Computed values

Q: What does HSE06 + spin-orbit coupling give for holes in B2CS [I-42d]?
A: The thermoelectric power at 900 K and a carrier density of 1e+18 cm⁻³ is 630 μV/K, the thermoelectric power at 900 K and a carrier density of 1e+19 cm⁻³ is 432 μV/K, the thermoelectric power at 900 K and a carrier density of 1e+20 cm⁻³ is 243 μV/K and the thermoelectric power at 900 K and a carrier density of 1e+21 cm⁻³ is 102 μV/K.

Q: What does HSE give for hole carriers in TlTbTe₂ [R3̄m]?
A: The thermoelectric power at 900 K and a carrier density of 1e+18 cm⁻³ is 417 μV/K, the thermoelectric power at 900 K and a carrier density of 1e+19 cm⁻³ is 246 μV/K and the thermoelectric power at 900 K and a carrier density of 1e+20 cm⁻³ is 98 μV/K.

Task: estimate the HSE06 + spin-orbit coupling result for electrons in CaSnTeO6 [P312].
Answer: thermoelectric power at 900 K and a carrier density of 1e+18 cm⁻³ -528 μV/K, thermoelectric power at 900 K and a carrier density of 1e+19 cm⁻³ -332 μV/K and thermoelectric power at 900 K and a carrier density of 1e+20 cm⁻³ -151 μV/K

Task: estimate the HSE06 + spin-orbit coupling result for conduction electrons in YMoB₄ [Pbam].
Answer: thermoelectric power at 900 K and a carrier density of 1e+18 cm⁻³ -42 μV/K, thermoelectric power at 900 K and a carrier density of 1e+19 cm⁻³ -196 μV/K, thermoelectric power at 900 K and a carrier density of 1e+20 cm⁻³ -323 μV/K and thermoelectric power at 900 K and a carrier density of 1e+21 cm⁻³ -150 μV/K

Q: What does HSE06 + spin-orbit coupling give for conduction electrons in hexalithium disilicate [P4̄2₁m]?
A: The thermoelectric power at 900 K and a carrier density of 1e+18 cm⁻³ is -581 μV/K, the thermoelectric power at 900 K and a carrier density of 1e+19 cm⁻³ is -384 μV/K, the thermoelectric power at 900 K and a carrier density of 1e+20 cm⁻³ is -195 μV/K and the thermoelectric power at 900 K and a carrier density of 1e+21 cm⁻³ is -62 μV/K.

Task: estimate the r²SCAN + spin-orbit coupling result for conduction electrons in BiCuZrS₄ [Imma] (remark: The undoped crystal's own electrons and holes change the coefficient by 10 μV/K or more up to 10¹⁸ per cm³ at 600 K and up to 10¹⁹ at 900 K, and the second set's often at heavier doping and lower temperature too. Those values hang on the gap, and on giving electrons and holes the same relaxation time. r2SCAN usually makes a gap too narrow. HSE06 gives these bands a gap of 0.87 eV).
Answer: thermoelectric power at 900 K and a carrier density of 1e+18 cm⁻³ -126 μV/K, thermoelectric power at 900 K and a carrier density of 1e+19 cm⁻³ -233 μV/K, thermoelectric power at 900 K and a carrier density of 1e+20 cm⁻³ -204 μV/K and thermoelectric power at 900 K and a carrier density of 1e+21 cm⁻³ -68 μV/K

Q: What does HSE06 + spin-orbit coupling give for holes in Sb3O4Cl [P2/c]?
A: The thermoelectric power at 900 K and a carrier density of 1e+18 cm⁻³ is 788 μV/K, the thermoelectric power at 900 K and a carrier density of 1e+19 cm⁻³ is 590 μV/K, the thermoelectric power at 900 K and a carrier density of 1e+20 cm⁻³ is 392 μV/K and the thermoelectric power at 900 K and a carrier density of 1e+21 cm⁻³ is 192 μV/K.

Q: What does HSE06 + spin-orbit coupling give for hole carriers in ScTaS₄ [P2/m]?
A: The thermoelectric power at 900 K and a carrier density of 1e+18 cm⁻³ is 16 μV/K, the thermoelectric power at 900 K and a carrier density of 1e+19 cm⁻³ is 407 μV/K, the thermoelectric power at 900 K and a carrier density of 1e+20 cm⁻³ is 297 μV/K and the thermoelectric power at 900 K and a carrier density of 1e+21 cm⁻³ is 122 μV/K.

Q: What does HSE06 + spin-orbit coupling give for hole carriers in C₁₀H₁₂CdN₄O₄ [P1̄] (remark: The holes are so heavy that they may hop rather than move in bands, which the calculation assumes)?
A: The thermoelectric power at 900 K and a carrier density of 1e+18 cm⁻³ is 758 μV/K, the thermoelectric power at 900 K and a carrier density of 1e+19 cm⁻³ is 560 μV/K, the thermoelectric power at 900 K and a carrier density of 1e+20 cm⁻³ is 360 μV/K and the thermoelectric power at 900 K and a carrier density of 1e+21 cm⁻³ is 150 μV/K.

Task: estimate the r²SCAN + spin-orbit coupling result for electrons in ilmenite-type TiSnO3 [R-3] (remark: The undoped crystal's own electrons and holes change the coefficient by 10 μV/K or more up to 10¹⁸ per cm³ at 900 K, and the second set's often at heavier doping and lower temperature too. Those values hang on the gap, and on giving electrons and holes the same relaxation time. r2SCAN usually makes a gap too narrow. HSE06 gives these bands a gap of 1.88 eV).
Answer: thermoelectric power at 900 K and a carrier density of 1e+18 cm⁻³ -695 μV/K, thermoelectric power at 900 K and a carrier density of 1e+19 cm⁻³ -624 μV/K, thermoelectric power at 900 K and a carrier density of 1e+20 cm⁻³ -427 μV/K and thermoelectric power at 900 K and a carrier density of 1e+21 cm⁻³ -228 μV/K

Q: What does r²SCAN + spin-orbit coupling give for hole carriers in LBO (LBO) (remark: The holes are so heavy that they may hop rather than move in bands, which the calculation assumes)?
A: The thermoelectric power at 900 K and a carrier density of 1e+18 cm⁻³ is 802 μV/K, the thermoelectric power at 900 K and a carrier density of 1e+19 cm⁻³ is 603 μV/K, the thermoelectric power at 900 K and a carrier density of 1e+20 cm⁻³ is 405 μV/K and the thermoelectric power at 900 K and a carrier density of 1e+21 cm⁻³ is 206 μV/K.

Task: estimate the HSE06 + spin-orbit coupling result for electrons in Mg2Ti3O8 [P63mc].
Answer: thermoelectric power at 900 K and a carrier density of 1e+18 cm⁻³ -838 μV/K, thermoelectric power at 900 K and a carrier density of 1e+19 cm⁻³ -640 μV/K, thermoelectric power at 900 K and a carrier density of 1e+20 cm⁻³ -441 μV/K and thermoelectric power at 900 K and a carrier density of 1e+21 cm⁻³ -243 μV/K

Task: estimate the r²SCAN + spin-orbit coupling result for holes in Cu2ZnGeTe4 [I-42m] (remark: The undoped crystal's own electrons and holes change the coefficient by 10 μV/K or more up to 10²⁰ per cm³ at 300 K, up to 10²⁰ at 600 K and up to 10²⁰ at 900 K, and the second set's often at heavier doping and lower temperature too. Those values, of which some even have their sign reversed, hang on the overlap, and on giving electrons and holes the same relaxation time. r2SCAN can close a real gap. HSE06 gives these bands a gap of 0.22 eV).
Answer: thermoelectric power at 900 K and a carrier density of 1e+18 cm⁻³ -3 μV/K, thermoelectric power at 900 K and a carrier density of 1e+19 cm⁻³ 1 μV/K, thermoelectric power at 900 K and a carrier density of 1e+20 cm⁻³ 36 μV/K and thermoelectric power at 900 K and a carrier density of 1e+21 cm⁻³ 93 μV/K

Task: estimate the HSE06 + spin-orbit coupling result for conduction electrons in UO₂(H₂AsO₄)₂·H₂O [C2/c] (remark: The electrons are so heavy that they may hop rather than move in bands, which the calculation assumes).
Answer: thermoelectric power at 900 K and a carrier density of 1e+18 cm⁻³ -825 μV/K, thermoelectric power at 900 K and a carrier density of 1e+19 cm⁻³ -627 μV/K, thermoelectric power at 900 K and a carrier density of 1e+20 cm⁻³ -428 μV/K and thermoelectric power at 900 K and a carrier density of 1e+21 cm⁻³ -225 μV/K

Task: estimate the r²SCAN + spin-orbit coupling result for conduction electrons in LiGa(NH₂)₄ [P2₁].
Answer: thermoelectric power at 900 K and a carrier density of 1e+18 cm⁻³ -538 μV/K, thermoelectric power at 900 K and a carrier density of 1e+19 cm⁻³ -342 μV/K and thermoelectric power at 900 K and a carrier density of 1e+20 cm⁻³ -159 μV/K

Task: estimate the r²SCAN + spin-orbit coupling result for hole carriers in Ba₂BiScO₅ [Cmc2₁] (remark: The holes are so heavy that they may hop rather than move in bands, which the calculation assumes).
Answer: thermoelectric power at 900 K and a carrier density of 1e+18 cm⁻³ 842 μV/K, thermoelectric power at 900 K and a carrier density of 1e+19 cm⁻³ 644 μV/K, thermoelectric power at 900 K and a carrier density of 1e+20 cm⁻³ 445 μV/K and thermoelectric power at 900 K and a carrier density of 1e+21 cm⁻³ 244 μV/K

Task: estimate the HSE06 + spin-orbit coupling result for conduction electrons in Sn₃Se₂S₂ [C2/m].
Answer: thermoelectric power at 900 K and a carrier density of 1e+18 cm⁻³ -520 μV/K, thermoelectric power at 900 K and a carrier density of 1e+19 cm⁻³ -361 μV/K, thermoelectric power at 900 K and a carrier density of 1e+20 cm⁻³ -179 μV/K and thermoelectric power at 900 K and a carrier density of 1e+21 cm⁻³ -91 μV/K

Q: What does HSE06 + spin-orbit coupling give for hole carriers in anti-Ruddlesden-Popper Ca₄P₂O?
A: The thermoelectric power at 900 K and a carrier density of 1e+18 cm⁻³ is 708 μV/K, the thermoelectric power at 900 K and a carrier density of 1e+19 cm⁻³ is 510 μV/K, the thermoelectric power at 900 K and a carrier density of 1e+20 cm⁻³ is 315 μV/K and the thermoelectric power at 900 K and a carrier density of 1e+21 cm⁻³ is 142 μV/K.

Task: estimate the r²SCAN + spin-orbit coupling result for conduction electrons in Mg(H₂PO₄)₂·2H₂O [P2₁/c].
Answer: thermoelectric power at 900 K and a carrier density of 1e+18 cm⁻³ -548 μV/K, thermoelectric power at 900 K and a carrier density of 1e+19 cm⁻³ -351 μV/K and thermoelectric power at 900 K and a carrier density of 1e+20 cm⁻³ -167 μV/K

Task: estimate the HSE06 + spin-orbit coupling result for holes in C10H8AgClN2 [C2/c].
Answer: thermoelectric power at 900 K and a carrier density of 1e+18 cm⁻³ 763 μV/K, thermoelectric power at 900 K and a carrier density of 1e+19 cm⁻³ 564 μV/K, thermoelectric power at 900 K and a carrier density of 1e+20 cm⁻³ 365 μV/K and thermoelectric power at 900 K and a carrier density of 1e+21 cm⁻³ 158 μV/K

Task: estimate the HSE06 + spin-orbit coupling result for holes in ScSe2 [C2/m].
Answer: thermoelectric power at 900 K and a carrier density of 1e+18 cm⁻³ 469 μV/K, thermoelectric power at 900 K and a carrier density of 1e+19 cm⁻³ 400 μV/K, thermoelectric power at 900 K and a carrier density of 1e+20 cm⁻³ 219 μV/K and thermoelectric power at 900 K and a carrier density of 1e+21 cm⁻³ 104 μV/K

Q: What does HSE06 + spin-orbit coupling give for electrons in GaNbO4 [P2/c]?
A: The thermoelectric power at 900 K and a carrier density of 1e+18 cm⁻³ is -764 μV/K, the thermoelectric power at 900 K and a carrier density of 1e+19 cm⁻³ is -566 μV/K, the thermoelectric power at 900 K and a carrier density of 1e+20 cm⁻³ is -370 μV/K and the thermoelectric power at 900 K and a carrier density of 1e+21 cm⁻³ is -189 μV/K.

Q: What does r²SCAN + spin-orbit coupling give for electrons in BaSrTe2 [R-3m]?
A: The thermoelectric power at 900 K and a carrier density of 1e+18 cm⁻³ is -630 μV/K, the thermoelectric power at 900 K and a carrier density of 1e+19 cm⁻³ is -433 μV/K, the thermoelectric power at 900 K and a carrier density of 1e+20 cm⁻³ is -240 μV/K and the thermoelectric power at 900 K and a carrier density of 1e+21 cm⁻³ is -86 μV/K.

Task: estimate the HSE result for holes in TbBi [Fm-3m].
Answer: thermoelectric power at 900 K and a carrier density of 1e+18 cm⁻³ -13 μV/K, thermoelectric power at 900 K and a carrier density of 1e+19 cm⁻³ -13 μV/K, thermoelectric power at 900 K and a carrier density of 1e+20 cm⁻³ -11 μV/K and thermoelectric power at 900 K and a carrier density of 1e+21 cm⁻³ 12 μV/K